We ran r2SCAN+rVV10 on clean adatom/rest-atom reconstructed Si(111)-(2×2) after uptake of 0.7 HCl/nm² (1.53 nm² surface cell) (remark: a rebuilt layer, which a real surface needn't reach; from a provisional projection) and found that its mean ICOHP per H-Si bond, added H with 1 Si neighbors is -5.96 eV and its ICOBI_avg (H–Si) for added H with 1 H–Si bonds is 0.94.